Relaxed structures from a DFT study of Ni on Si's site at the C core of the Frank partial of vacancy type in SiC (P63mc)

They can include metastable forms and reference structures, such as a clean host or a free molecule. Learned potentials proposed many of the starting structures, and made any amorphous part.

The defect in the dipole's cell (C360NiSi359), relaxed in r2SCAN:
720
Lattice="15.9459 -19.0004 0.0069 16.0182 19.0004 0.1043 0 0 12.3107" pbc="T T T"
C 15.936 -9.074 0.032
Si 19.474 -8.434 0.049
Si 10.66 -5.585 0.023
C 21.253 -8.995 0.051
C 14.194 -6.487 0.054
C 19.479 -6.546 0.073
Si 15.979 -5.928 0.071
Si 21.234 -5.865 0.076
C 16.024 -4.057 0.109
C 21.249 -3.998 0.096
C 10.701 -3.726 0.078
Si 17.787 -3.436 0.113
Si 12.527 -3.317 0.11
C 9.08 2.964 0.059
Si 10.758 3.788 0.134
Si 21.249 3.987 0.147
C 10.716 5.642 0.106
Si 7.127 5.752 0.056
C 21.277 5.848 0.107
C 16.014 5.933 0.122
Si 12.471 6.394 0.114
Si 17.773 6.571 0.115
C 7.131 7.66 0.06
C 12.477 8.268 0.093
C 17.771 8.463 0.091
Si 10.666 8.689 0.082
Si 15.995 9.081 0.09
C 10.665 10.57 0.063
C 17.861 -1.563 0.153
C 12.625 -1.48 0.189
Si 16.118 -0.931 0.164
Si 21.352 -0.914 0.152
C 16.111 0.934 0.194
Si 14.372 1.557 0.207
Si 19.534 1.55 0.223
C 14.295 3.418 0.16
C 19.492 3.421 0.156
Si 16.033 4.059 0.152
Si 10.885 -0.812 0.271
C 21.271 0.915 0.305
C 10.936 0.979 0.275
Ni 9.008 1.079 0.484
Si 6.376 0.228 1.242
C 25.258 0.459 1.346
C 8.002 -3.349 1.418
C 2.63 -2.904 1.446
Si 4.461 -2.315 1.425
C 4.507 -0.361 1.355
Si 0.794 0.323 1.426
C 16.791 -16.754 1.468
C 18.625 -14.203 1.518
C 13.236 -14.04 1.5
Si 15.035 -13.49 1.512
Si 20.415 -13.521 1.542
C 15.045 -11.572 1.543
C 9.733 -11.103 1.52
Si 13.289 -10.825 1.537
C 7.945 -8.395 1.504
Si 11.515 -8.153 1.542
C 6.163 -5.687 1.48
Si 7.971 -5.246 1.466
Si 24.224 -1.104 1.54
C 30.897 -0.306 1.537
Si 27.186 0.531 1.479
C 6.387 2.274 1.469
Si 2.675 2.876 1.467
C 20.406 -11.59 1.571
Si 18.611 -10.998 1.56
C 18.599 -9.097 1.581
C 13.268 -8.933 1.557
C 23.926 -8.744 1.598
Si 16.83 -8.457 1.578
Si 22.119 -8.305 1.595
C 16.842 -6.567 1.606
C 22.117 -6.436 1.611
C 11.519 -6.273 1.563
Si 18.608 -5.936 1.616
Si 13.335 -5.828 1.593
Si 23.865 -5.71 1.601
C 18.641 -4.063 1.644
C 13.387 -3.976 1.638
C 23.841 -3.89 1.599
Si 20.391 -3.404 1.643
Si 9.825 -3.046 1.63
Si 25.495 -2.975 1.593
C 29.111 -2.932 1.566
C 27.368 2.519 1.562
Si 29.19 3.025 1.575
Si 8.1 3.295 1.597
Si 23.878 3.797 1.577
C 8.044 5.22 1.601
C 23.934 5.643 1.589
Si 25.756 6 1.602
Si 9.791 6.108 1.635
Si 20.416 6.505 1.644
C 9.801 7.991 1.624
Si 7.986 8.378 1.601
C 15.128 8.427 1.633
C 20.419 8.387 1.622
Si 23.995 8.717 1.61
Si 13.334 8.949 1.629
Si 18.657 9.075 1.625
C 13.322 10.847 1.607
C 18.642 10.973 1.606
Si 11.513 11.303 1.6
Si 22.202 11.405 1.604
Si 16.86 11.633 1.604
C 11.497 13.218 1.589
C 16.842 13.556 1.583
Si 13.218 14.09 1.581
Si 18.639 14.17 1.578
Si 14.973 16.755 1.555
Si 15.171 -3.413 1.651
C 15.252 -1.547 1.696
C 20.483 -1.543 1.685
Si 13.517 -0.909 1.719
Si 18.722 -0.937 1.695
C 13.523 0.934 1.741
Si 16.948 1.563 1.731
C 11.683 3.345 1.7
C 16.895 3.44 1.695
C 22.093 3.357 1.69
Si 13.412 3.998 1.694
Si 18.641 4.054 1.691
C 13.379 5.85 1.659
C 18.643 5.93 1.658
Si 15.13 6.54 1.657
C 9.931 -1.228 1.845
C 18.687 0.928 1.752
Si 11.77 1.53 1.789
Si 22.164 1.512 1.883
C 8.746 -0.217 2.095
C 7.307 -0.647 2.603
Si 24.477 1.273 2.833
Si 7.167 -2.561 2.911
Si 3.57 0.303 2.921
C 14.045 -16.693 3.004
Si 15.879 -16.099 3.013
C 15.918 -14.174 3.046
Si 12.385 -13.3 3.045
Si 8.848 -7.86 3.044
C 8.833 -5.964 3.024
Si 5.306 -4.965 3.011
C 5.335 -3.029 2.973
C 1.723 -0.326 2.955
C 28.061 -0.27 3.04
C 3.601 2.234 2.996
Si 5.425 2.905 3.02
Si 17.718 -13.558 3.06
C 17.72 -11.639 3.092
C 12.386 -11.387 3.072
Si 15.945 -10.97 3.087
Si 21.27 -10.887 3.117
Si 10.639 -10.574 3.062
C 15.937 -9.074 3.11
C 21.254 -8.998 3.128
C 10.602 -8.684 3.075
Si 14.179 -8.366 3.103
Si 19.475 -8.435 3.126
Si 24.8 -8.038 3.139
C 14.193 -6.487 3.13
C 24.8 -6.167 3.138
Si 15.979 -5.928 3.148
Si 10.662 -5.588 3.106
Si 26.521 -5.265 3.134
Si 22.988 -3.316 3.137
C 26.492 -3.335 3.128
Si 28.158 -2.332 3.1
C 23.15 -1.42 3.111
Si 29.963 0.356 3.073
C 24.699 3.091 3.095
Si 26.545 3.323 3.112
C 5.395 4.866 3.072
C 26.604 5.244 3.136
Si 7.13 5.74 3.131
Si 23.076 6.325 3.14
C 7.133 7.651 3.135
C 23.078 8.199 3.148
C 10.665 10.568 3.141
C 21.304 10.84 3.146
C 15.976 10.983 3.147
Si 14.177 11.555 3.142
Si 19.537 11.579 3.143
C 14.149 13.496 3.123
C 19.524 13.497 3.122
Si 15.93 14.188 3.119
C 15.904 16.117 3.097
Si 17.729 16.748 3.086
C 19.48 -6.547 3.151
Si 21.234 -5.865 3.153
C 16.023 -4.057 3.184
C 21.249 -3.999 3.173
C 10.711 -3.732 3.164
Si 17.787 -3.436 3.189
Si 12.545 -3.34 3.19
C 17.86 -1.563 3.227
Si 16.116 -0.934 3.237
Si 21.352 -0.914 3.23
C 9 2.866 3.186
C 14.293 3.413 3.237
C 19.492 3.42 3.234
Si 10.74 3.757 3.224
Si 21.249 3.987 3.225
Si 16.031 4.057 3.229
C 10.694 5.615 3.189
C 21.277 5.848 3.185
C 16.013 5.931 3.2
Si 12.463 6.381 3.193
Si 17.772 6.57 3.193
C 12.472 8.259 3.172
C 17.771 8.462 3.169
Si 10.663 8.687 3.161
Si 21.322 8.95 3.158
Si 15.994 9.079 3.168
C 12.684 -1.514 3.271
Si 10.975 -0.877 3.33
C 16.104 0.931 3.265
Si 19.533 1.55 3.3
Si 14.363 1.553 3.275
C 11.026 0.913 3.363
C 21.271 0.915 3.382
Si 9.211 1.016 3.429
Si 6.343 0.217 4.305
C 4.49 -0.367 4.428
C 25.257 0.459 4.424
C 16.79 -16.755 4.545
Si 7.971 -5.239 4.546
C 7.998 -3.337 4.493
C 2.626 -2.906 4.524
Si 4.455 -2.319 4.499
Si 0.792 0.322 4.503
Si 2.673 2.876 4.544
C 18.625 -14.203 4.594
C 13.237 -14.04 4.578
Si 15.036 -13.49 4.59
Si 20.414 -13.521 4.619
C 15.045 -11.572 4.62
C 20.406 -11.591 4.647
C 9.733 -11.103 4.598
Si 18.611 -10.998 4.638
Si 13.289 -10.825 4.615
C 13.268 -8.933 4.635
C 7.946 -8.394 4.582
Si 11.516 -8.154 4.622
C 11.521 -6.275 4.644
C 6.164 -5.684 4.557
C 29.11 -2.932 4.644
Si 24.223 -1.103 4.618
C 30.895 -0.307 4.615
Si 27.186 0.53 4.557
C 6.357 2.277 4.551
C 27.368 2.519 4.64
Si 14.972 16.755 4.633
C 18.599 -9.097 4.659
C 23.926 -8.746 4.675
Si 16.83 -8.457 4.656
Si 22.119 -8.305 4.672
C 16.842 -6.567 4.683
C 22.117 -6.437 4.688
Si 18.608 -5.936 4.693
Si 13.338 -5.834 4.675
Si 23.865 -5.71 4.678
C 18.641 -4.063 4.721
C 13.395 -3.985 4.723
C 23.841 -3.889 4.676
Si 15.177 -3.417 4.732
Si 20.391 -3.404 4.721
Si 9.815 -3.02 4.697
Si 25.495 -2.975 4.67
Si 29.191 3.025 4.653
Si 8.047 3.303 4.699
Si 23.878 3.797 4.655
C 8.036 5.216 4.686
C 23.935 5.643 4.667
C 13.374 5.844 4.737
C 18.642 5.929 4.735
Si 25.756 6 4.68
Si 9.782 6.102 4.718
Si 15.128 6.537 4.734
Si 20.416 6.505 4.721
C 9.8 7.986 4.702
Si 7.985 8.375 4.677
C 15.126 8.424 4.711
C 20.419 8.387 4.701
Si 23.996 8.717 4.688
Si 13.332 8.945 4.707
Si 18.657 9.074 4.704
C 13.322 10.845 4.684
C 18.642 10.972 4.686
Si 11.513 11.302 4.678
Si 22.202 11.407 4.682
Si 16.859 11.632 4.682
C 11.497 13.217 4.666
C 16.841 13.554 4.661
Si 13.218 14.09 4.658
Si 18.637 14.168 4.655
C 15.269 -1.553 4.779
C 20.482 -1.544 4.762
Si 13.542 -0.915 4.806
Si 18.721 -0.937 4.771
C 13.553 0.927 4.831
C 18.685 0.927 4.827
Si 16.946 1.561 4.806
C 11.679 3.322 4.777
C 16.894 3.438 4.771
C 22.093 3.357 4.768
Si 13.41 3.991 4.77
Si 18.64 4.053 4.768
C 9.943 -1.185 4.9
Si 11.812 1.506 4.878
Si 22.163 1.512 4.96
C 8.763 -0.08 5.134
C 7.294 -0.572 5.681
Si 24.477 1.273 5.911
C 5.345 -3.01 6.049
Si 7.18 -2.523 5.982
C 1.72 -0.327 6.034
Si 3.566 0.301 5.999
C 14.045 -16.693 6.082
Si 15.879 -16.099 6.091
C 15.918 -14.175 6.124
Si 17.718 -13.558 6.138
Si 12.385 -13.3 6.122
C 12.386 -11.386 6.15
Si 10.639 -10.574 6.14
Si 8.848 -7.856 6.121
C 8.833 -5.958 6.102
Si 5.313 -4.955 6.088
C 28.061 -0.27 6.118
C 3.593 2.233 6.076
Si 5.411 2.905 6.101
C 17.721 -11.639 6.169
Si 15.946 -10.971 6.165
Si 21.268 -10.885 6.195
C 15.937 -9.075 6.188
C 21.253 -8.997 6.206
C 10.601 -8.684 6.153
Si 14.179 -8.367 6.182
Si 19.474 -8.435 6.204
Si 24.8 -8.038 6.216
C 14.195 -6.489 6.211
C 19.479 -6.546 6.229
C 24.8 -6.167 6.216
Si 15.98 -5.929 6.227
Si 21.234 -5.865 6.23
Si 10.661 -5.576 6.18
Si 26.521 -5.265 6.212
C 10.706 -3.711 6.235
Si 22.987 -3.316 6.214
C 26.492 -3.335 6.206
Si 28.158 -2.332 6.178
C 23.149 -1.42 6.189
Si 29.963 0.355 6.151
C 24.699 3.091 6.172
Si 26.545 3.323 6.189
C 5.389 4.869 6.152
C 26.604 5.244 6.214
Si 7.124 5.747 6.212
Si 23.076 6.325 6.218
C 7.13 7.655 6.213
C 23.078 8.199 6.225
C 12.471 8.257 6.249
C 17.77 8.462 6.247
Si 10.663 8.686 6.238
Si 21.323 8.951 6.235
Si 15.994 9.079 6.245
C 10.665 10.567 6.218
C 21.304 10.841 6.224
C 15.976 10.982 6.224
Si 14.176 11.555 6.219
Si 19.539 11.582 6.22
C 14.148 13.496 6.2
C 19.528 13.503 6.199
Si 15.929 14.188 6.196
C 15.903 16.117 6.175
Si 17.727 16.748 6.164
C 16.026 -4.059 6.265
C 21.249 -3.998 6.251
Si 17.789 -3.437 6.268
Si 12.545 -3.337 6.266
C 17.865 -1.564 6.308
C 12.684 -1.511 6.349
Si 16.124 -0.935 6.319
Si 21.351 -0.915 6.307
C 16.116 0.93 6.348
C 8.992 2.868 6.267
C 14.294 3.411 6.314
C 19.492 3.42 6.311
Si 10.737 3.75 6.303
Si 21.249 3.987 6.302
Si 16.032 4.056 6.306
C 10.693 5.609 6.266
C 21.277 5.847 6.262
C 16.013 5.93 6.277
Si 12.462 6.379 6.271
Si 17.772 6.57 6.27
Si 10.974 -0.87 6.407
Si 19.531 1.549 6.377
Si 14.38 1.551 6.36
C 11.038 0.919 6.452
C 21.269 0.915 6.459
Si 9.221 1.03 6.556
Si 6.354 0.23 7.382
C 4.495 -0.361 7.503
C 25.258 0.459 7.502
C 16.789 -16.755 7.625
C 6.165 -5.68 7.635
Si 7.971 -5.23 7.622
C 7.997 -3.322 7.568
C 2.629 -2.904 7.601
Si 4.458 -2.311 7.576
Si 0.794 0.322 7.583
Si 27.186 0.53 7.635
C 6.356 2.284 7.631
Si 2.671 2.876 7.624
C 18.623 -14.203 7.673
C 13.237 -14.04 7.656
Si 15.036 -13.49 7.668
Si 20.411 -13.519 7.699
C 15.045 -11.572 7.698
C 20.404 -11.589 7.726
C 9.732 -11.103 7.676
Si 18.61 -10.997 7.716
Si 13.289 -10.824 7.693
C 18.599 -9.097 7.737
C 13.267 -8.932 7.713
Si 16.83 -8.457 7.734
C 7.946 -8.392 7.659
Si 22.118 -8.304 7.75
Si 11.515 -8.151 7.698
C 11.519 -6.269 7.718
Si 25.495 -2.975 7.748
C 29.11 -2.932 7.722
Si 24.223 -1.104 7.695
C 30.896 -0.306 7.694
C 27.368 2.519 7.718
Si 29.191 3.025 7.731
Si 23.878 3.797 7.732
C 23.934 5.643 7.744
C 11.497 13.218 7.744
C 16.842 13.556 7.738
Si 13.218 14.09 7.736
Si 18.639 14.171 7.733
Si 14.973 16.755 7.711
C 23.926 -8.743 7.753
C 16.842 -6.567 7.763
C 22.116 -6.436 7.766
Si 18.608 -5.936 7.771
Si 13.338 -5.832 7.753
Si 23.864 -5.709 7.756
C 18.641 -4.063 7.801
C 13.393 -3.982 7.801
C 23.841 -3.889 7.754
Si 15.177 -3.417 7.81
Si 20.392 -3.404 7.799
Si 9.813 -3.012 7.778
C 20.483 -1.544 7.841
Si 8.045 3.314 7.78
C 16.897 3.438 7.849
C 22.093 3.357 7.845
Si 13.414 3.994 7.848
Si 18.642 4.054 7.845
C 8.034 5.224 7.765
C 13.376 5.845 7.814
C 18.643 5.93 7.813
Si 25.756 6 7.757
Si 9.782 6.106 7.795
Si 15.129 6.538 7.811
Si 20.417 6.505 7.799
C 9.8 7.989 7.778
Si 7.984 8.38 7.754
C 15.126 8.425 7.789
C 20.419 8.387 7.778
Si 23.995 8.718 7.765
Si 13.333 8.946 7.784
Si 18.657 9.075 7.781
C 13.322 10.845 7.761
C 18.643 10.974 7.762
Si 11.513 11.303 7.755
Si 22.203 11.41 7.759
Si 16.86 11.633 7.759
C 15.269 -1.552 7.858
Si 13.541 -0.913 7.886
Si 18.723 -0.937 7.852
C 13.561 0.929 7.913
C 18.688 0.927 7.908
Si 16.949 1.562 7.888
C 11.683 3.326 7.854
C 9.939 -1.177 7.983
Si 11.823 1.511 7.964
Si 22.163 1.512 8.037
C 8.76 -0.068 8.233
C 7.281 -0.562 8.769
Si 24.477 1.273 8.988
C 5.345 -3.009 9.127
Si 7.177 -2.517 9.062
C 1.727 -0.326 9.113
Si 3.577 0.304 9.078
C 14.045 -16.693 9.16
Si 15.879 -16.099 9.17
C 15.918 -14.174 9.202
Si 17.718 -13.558 9.217
Si 12.385 -13.3 9.2
C 17.721 -11.638 9.248
C 12.386 -11.386 9.227
Si 15.945 -10.97 9.243
Si 10.639 -10.573 9.217
C 10.601 -8.682 9.229
Si 8.848 -7.856 9.198
C 8.832 -5.956 9.178
Si 5.313 -4.954 9.165
C 28.061 -0.27 9.196
Si 29.964 0.355 9.23
C 3.597 2.236 9.156
Si 5.417 2.91 9.18
C 24.699 3.09 9.25
C 5.39 4.873 9.23
Si 17.732 16.749 9.242
Si 21.266 -10.882 9.273
C 15.936 -9.074 9.266
C 21.252 -8.994 9.284
Si 14.179 -8.366 9.26
Si 19.473 -8.433 9.282
Si 24.799 -8.037 9.294
C 14.194 -6.487 9.289
C 19.479 -6.545 9.307
C 24.8 -6.166 9.293
Si 15.979 -5.928 9.306
Si 21.234 -5.864 9.308
Si 10.66 -5.577 9.257
Si 26.521 -5.265 9.289
C 16.024 -4.057 9.344
C 21.249 -3.998 9.329
C 10.705 -3.711 9.311
Si 17.788 -3.436 9.347
Si 12.543 -3.334 9.345
Si 22.988 -3.316 9.292
C 26.492 -3.335 9.284
Si 28.158 -2.332 9.256
C 23.15 -1.42 9.267
C 9.004 2.882 9.339
Si 26.545 3.323 9.267
C 26.604 5.244 9.292
C 10.696 5.62 9.341
Si 7.12 5.759 9.287
C 21.277 5.848 9.34
Si 23.076 6.325 9.295
Si 12.465 6.384 9.348
Si 17.774 6.571 9.347
C 7.128 7.664 9.288
C 23.078 8.199 9.302
C 12.472 8.262 9.327
C 17.771 8.463 9.324
Si 10.663 8.689 9.315
Si 21.323 8.952 9.312
Si 15.995 9.081 9.322
C 10.665 10.57 9.295
C 21.304 10.842 9.3
C 15.977 10.984 9.302
Si 14.177 11.556 9.296
Si 19.539 11.583 9.297
C 14.149 13.497 9.277
C 19.529 13.504 9.276
Si 15.931 14.189 9.274
C 15.906 16.118 9.253
C 17.862 -1.563 9.388
C 12.679 -1.508 9.428
Si 16.119 -0.933 9.401
Si 21.352 -0.914 9.386
C 16.114 0.932 9.43
Si 14.377 1.555 9.445
C 14.3 3.415 9.39
C 19.492 3.42 9.389
Si 10.746 3.765 9.379
Si 21.249 3.987 9.38
Si 16.036 4.058 9.383
C 16.015 5.932 9.354
Si 10.973 -0.862 9.488
C 11.042 0.924 9.531
C 21.271 0.915 9.538
Si 19.533 1.55 9.456
Si 9.236 1.053 9.662
Si 6.369 0.247 10.459
C 7.993 -3.332 10.647
C 4.512 -0.359 10.588
C 25.258 0.459 10.58
C 16.79 -16.754 10.703
C 13.236 -14.04 10.733
Si 15.035 -13.49 10.746
C 7.945 -8.394 10.736
C 6.162 -5.683 10.712
Si 7.967 -5.237 10.7
C 2.633 -2.902 10.68
Si 4.465 -2.31 10.656
Si 0.796 0.323 10.66
Si 27.186 0.53 10.712
C 6.375 2.29 10.708
Si 2.674 2.876 10.703
C 18.625 -14.202 10.752
Si 20.414 -13.52 10.778
C 15.045 -11.572 10.776
C 20.406 -11.589 10.804
C 9.732 -11.103 10.753
Si 18.611 -10.997 10.794
Si 13.288 -10.824 10.77
C 18.599 -9.097 10.814
C 13.267 -8.933 10.79
C 23.925 -8.742 10.831
Si 16.83 -8.457 10.812
Si 22.118 -8.303 10.828
Si 11.515 -8.152 10.774
C 16.842 -6.567 10.84
C 22.116 -6.435 10.844
C 11.519 -6.271 10.794
Si 18.608 -5.936 10.849
Si 13.336 -5.828 10.831
Si 23.864 -5.709 10.834
C 23.841 -3.889 10.832
Si 25.495 -2.975 10.826
C 29.111 -2.931 10.8
Si 24.224 -1.104 10.773
C 30.898 -0.306 10.771
C 27.368 2.519 10.796
Si 29.191 3.025 10.808
Si 23.878 3.797 10.81
C 8.031 5.247 10.833
C 23.934 5.643 10.822
Si 25.756 6 10.835
Si 7.984 8.38 10.833
Si 23.995 8.718 10.842
C 13.322 10.848 10.838
C 18.643 10.975 10.84
Si 11.513 11.304 10.833
Si 22.202 11.408 10.837
Si 16.86 11.634 10.837
C 11.497 13.219 10.821
C 16.843 13.557 10.816
Si 13.218 14.091 10.813
Si 18.641 14.172 10.811
Si 14.974 16.755 10.788
C 18.641 -4.063 10.878
C 13.388 -3.976 10.882
Si 15.172 -3.413 10.889
Si 20.392 -3.404 10.877
Si 9.81 -3.033 10.859
C 15.256 -1.548 10.938
C 20.483 -1.543 10.919
Si 18.723 -0.937 10.93
Si 8.079 3.339 10.856
C 11.699 3.349 10.92
C 16.896 3.44 10.928
C 22.093 3.357 10.923
Si 13.423 4.002 10.921
Si 18.642 4.055 10.924
C 13.383 5.854 10.891
C 18.643 5.931 10.891
Si 9.787 6.115 10.873
Si 15.133 6.542 10.888
Si 20.417 6.505 10.876
C 9.801 7.996 10.855
C 15.129 8.428 10.865
C 20.419 8.388 10.855
Si 13.335 8.95 10.861
Si 18.658 9.076 10.858
C 9.899 -1.195 11.048
Si 13.523 -0.905 10.97
C 13.543 0.936 10.996
C 18.688 0.928 10.986
Si 11.797 1.538 11.047
Si 16.95 1.564 10.967
Si 22.164 1.512 11.116
C 8.763 -0.145 11.292
C 7.348 -0.561 11.84
Si 24.477 1.273 12.066
C 14.045 -16.693 12.238
Si 15.879 -16.099 12.247
Si 5.315 -4.956 12.245
C 5.352 -3.007 12.207
Si 7.191 -2.533 12.154
C 1.729 -0.326 12.19
Si 3.579 0.305 12.157
C 3.602 2.235 12.233
C 15.918 -14.174 12.28
Si 17.718 -13.557 12.294
Si 12.385 -13.3 12.277
C 17.721 -11.638 12.325
C 12.386 -11.387 12.305
Si 15.945 -10.97 12.32
Si 10.639 -10.574 12.295
C 10.602 -8.684 12.306
Si 14.179 -8.366 12.336
Si 8.847 -7.86 12.275
C 8.831 -5.964 12.254
Si 28.158 -2.332 12.333
C 23.15 -1.42 12.345
C 28.061 -0.269 12.274
Si 29.964 0.356 12.307
Si 5.426 2.904 12.253
C 24.699 3.091 12.328
Si 26.545 3.323 12.345
C 5.395 4.868 12.309
C 15.906 16.118 12.33
Si 17.732 16.749 12.32
Si 21.268 -10.884 12.352
Si 24.8 -8.037 12.372
C 24.8 -6.166 12.371
Si 26.521 -5.265 12.367
Si 22.988 -3.316 12.37
C 26.492 -3.335 12.361
C 26.604 5.244 12.369
Si 23.076 6.325 12.373
C 23.078 8.199 12.38
Si 21.323 8.951 12.39
C 21.304 10.84 12.378
C 15.977 10.984 12.379
Si 14.177 11.556 12.374
Si 19.54 11.583 12.375
C 14.149 13.497 12.355
C 19.53 13.504 12.355
Si 15.93 14.189 12.351
